AlScY<sub>2</sub>N<sub>4</sub> (R3m) was studied in WC, where its calculated band gap equals 0.17 eV. A sheet of MoVS4 (+2% uniaxial strain in its plane, at right angles to a shortest lattice vector) was studied in vdW-DF, where its calculated band gap equals 0.00 eV. Within MS2, Ir<sub>2</sub>B<sub>3</sub> (C2/m) is found to have a calculated band gap of 0.00 eV. Te<sub>3</sub>O<sub>4</sub> (Pmmm) (at 6 GPa) was studied in HSE03, where its calculated band gap equals 0.42 eV. Within PBE+SOC, c-BP is found to have a calculated band gap of 1.24 eV. Experimentally, it has a band gap of 2.1 eV. W<sub>4</sub>SSe<sub>7</sub> (P3m1) (+2.4% biaxial strain in the (0001) plane) was studied in PBE0@PBE, where its calculated band gap equals 1.60 eV. HfGeN<sub>2</sub> (P4/mmm) was studied in DFT (PBEsol), where its calculated band gap equals 0.00 eV. Within DFT (PBEsol), Sn<sub>4</sub>Cu<sub>4</sub>PdAu<sub>3</sub> (Amm2) (-1.5% uniaxial strain along [100]) is found to have a calculated band gap of 0.00 eV.